harmonic transition-state theory on RPBE//rev-vdW-DF2 gives Ti(CH₃)Cl₃* dissociation to TiCl₃* and CH₃* on the Al-terminated Al₃Ti(110) surface at a precoverage of 17.1 H nm⁻² (1.4 nm² cell) (remark: the saddle has no imaginary mode on a rigid slab; the layer rearranges into a higher form than its reference, and a lower one may exist; the search may have missed a lower arrangement of the layer; may be too fast, as any rise to the separated fragments isn't counted) a log10 of the forward rate constant in s⁻¹ (200 °C) of 6.7, a log10 of the forward rate constant in s⁻¹ (300 °C) of 7.6 and a log10 of the forward rate constant in s⁻¹ (400 °C) of 8.3.

LAK on r2SCAN geometries predicts that an O atom (bonded to 3 Ga; 2.99 Å from the defect) (the higher in coupling of 2 such) at an O vacancy holding one H (charge +1; as H on metal; the missing O was bonded to 1 In and 2 Ga; nearest metals Ga at 2.0 Å, In at 2.1 Å, Ga at 3.0 Å, Ga at 3.1 Å and Ga at 3.6 Å) in In-Ga-O in the amorphous phase (In:Ga at. ratio 1:5) (remark: such values missed their lab check; a learned potential made the glass) has a quadrupole coupling C_Q of ¹⁷O of 5.89 MHz.

HSE06 predicts that Sc,F-codoped polar orthorhombic Hf₀.₅Zr₀.₅O₂ (Pca2₁) with Sc on 3.12% of cation sites and F on 1.56% of anion sites (stress-free, one quasi-random Zr16Hf15ScO63F cell) (remark: not checked against measurements) has a mean optical permittivity of 4.52.

r²SCAN predicts that the F atom at the [12̄10]-axis symmetric tilt grain boundary on the (202̄1) plane of hcp Ru (substituting on the most compressed Ru site, one solute atom per 0.72 nm²) (remark: this method missed its lab check) has a segregation energy from a substitutional site in bulk Ru (negative if bound) of -0.48 eV.

PBEsol ΔSCF on HSE06 geometries predicts that an O atom (bonded to 1 Al at 1.71 Å and 1 Hf at 1.95 Å with an angle of 152°; 3.2 Å from the defect's centre; 0.4 Å into the amorphous HfO2 from the interface) at an O vacancy with added F (charge +1; 0.1 Å into the amorphous Al2O3 from the interface) in a stack of amorphous HfO₂/amorphous Al₂O₃ heterostructure (remark: atoms' shifts narrowly missed their lab check; one small model of the interface; includes a wider rearrangement of the stack; atoms move off their sites) has a core-level O 1s binding-energy shift (relative to the same atom without the defect) of -0.81 eV, an initial-state part of the O 1s shift (relative to the same atom without the defect) of -0.78 eV and a final-state (screening) part of the O 1s shift (relative to the same atom without the defect) of -0.03 eV.

TASK predicts that an O vacancy near the interface of orthorhombic Hf0.5Zr0.5O2(100) on amorphous Al2O3 (0.1 Å into the amorphous Al2O3 from interface 2, at a site bonded to 2 Al + 1 Hf + 1 Zr) (remark: one site in one model; a broken-symmetry spin state; the same calculation in HSE06 missed its lab check) has a transition level above valence band of orthorhombic Hf0.5Zr0.5O2 (-1/-2) of 5.01 eV.

r2SCAN molecular dynamics predicts that the recoil ejection of HfCl from the surface of reconstruction of clean monoclinic HfO₂(001) in which 2 Cl were then put in place of O at 0.9 per nm² (kick along the outward normal to the group HfCl as a whole, which has 4 Hf-O bonds to the surface and whose Hf lies 1.77 Å below the highest atom, 1.06 nm² cell at 0 K, one trajectory after a recoil of 20.65 eV, the departing fragment being the kicked atoms with any ligands that hung on them, less any that have broken away) (remark: may be off, as the trajectory didn't conserve energy well) has a magnetic moment within the departing fragment's atomic spheres (at 117.64 fs) of 0.00 μB, a magnetic moment within the departing fragment's atomic spheres (at 144.55 fs) of 0.00 μB, a magnetic moment within the departing fragment's atomic spheres (at 177.55 fs) of 0.00 μB, a magnetic moment within the departing fragment's atomic spheres (at 222.55 fs) of 0.02 μB and a magnetic moment within the departing fragment's atomic spheres (at 273.54 fs) of 0.09 μB.

PBEsol ΔSCF on r2SCAN+rVV10 geometries predicts that a C atom (bonded to H, N and C; one of 2 alike) of intact adsorbed pyridine on hydroxylated hexagonal La2O3(0001), with 10.0 OH per nm² (coverage 0.83 per nm²) (remark: not checked against measurements; one of several forms of this termination; the surface is metastable, as it has a lower form; a little less sure, as it converged slowly) has a core-level C 1s binding-energy shift (relative to C bonded to H, N and C in gaseous pyridine) of -1.19 eV.

PBE0-D3(BJ) on r2SCAN+rVV10 geometries predicts that one Cl2 molecule in amorphous SiO₂ (OH/Si = 1/6, modeled as Si₃₆O₇₅H₆) (at one cell's bottleneck, in a ring of 8 Si and 8 O atoms, centred 0.69 Å from the nearest atom of the undisturbed glass, closest contact Cl to H 2.17 Å) (remark: not checked against measurements; the glass is a bond-switching model; a lower path may be missing) has a barrier to permeation (highest point of the easiest path through the glass, relative to the free gas) of 2.29 eV and a barrier to diffusion (highest point of the easiest path through the glass, relative to the lowest site) of 2.79 eV.

ωB97M-V/C-PCM//B3LYP-D4 with no outer waters and a literature proton hydration energy predicts that the aqueous half-reaction [WOCl(OH)2(H2O)2] + e⁻ ⇌ [WCl(OH)4(H2O)]⁻ (remark: the same calculation in ωB97M-V/SMD missed its lab check) has a standard reduction potential vs SHE of -0.86 V.

HSE06 on r2SCAN geometries gives an O atom (bonded to 4 Zn at 1.92 to 1.99 Å) in In-Zn-O in the amorphous phase (In:Zn at. ratio 2:1) (defect-free, quenched sample 3) (remark: such values missed their lab check; a learned potential made the glass; the sign means little, as η is near 1) a quadrupole coupling C_Q of ¹⁷O of -1.10 MHz.

BEEF-vdW on rev-vdW-DF2 geometries gives an ordered monolayer of the amine C10H6F17N (R-NH2 → RNH2*, R = 1H,1H,2H,2H-perfluorodecyl) on clean MgO(100) surface (remark: this kind of calculation missed its lab check) a packing density with the lowest energy per molecule (out of 2.84, 3.25 and 3.79) of 3.79 molecules/nm².

RPBE on rescaled r2SCAN geometries gives cleavage fracture on a (111) plane decorated with Ni_Rh substitutional defects in Rh (elemental rhodium) in No. 225 (4.0 Ni per nm² or 1 per 4 primitive cells of the plane, neutral cell, cut between atomic planes 2.19 Å apart) (remark: not checked against measurements; may be of another magnetic state) a relaxed work of separation (both faces together) of 3.59 J/m².

HSE06 gives a W substitutional on Ge in rutile germanium(IV) oxide (charge +1, spin 1/2, about D2h symmetry, nucleus: Ge with 6 O at 1.85 to 1.92 Å, 2.95 Å from the atom with the most spin, mean of 2 alike) (remark: the isotropic part lacks core polarization) an isotropic ⁷³Ge hyperfine coupling a of -63.2 MHz and an axial ⁷³Ge hyperfine coupling b (A∥ = a + 2b) of -0.96 MHz.

rev-vdW-DF2 predicts that SiCl3 adsorbed on Si-terminated NbSi2(10-12) precovered with 3.9 Si per nm² (1.53 nm² cell) (remark: this method missed its lab check on clean surfaces; the surface itself rearranges; the search may have missed a lower arrangement of the layer) has a formation energy (against HCl(g), SiH4(g) and H2(g)) of -3.48 eV and a change in adsorption energy from the clean surface (positive if weaker) of -0.17 eV.

r²SCAN predicts that In substituted at the Ta position in non-crystalline Ta₄₀W₃₅Si₂₅ (mean over sites) (remark: not checked against measurements; a learned potential made the glass; only 2 sites gave a value) has a substitution energy (against bulk In and bulk Ta) of 1.96 eV.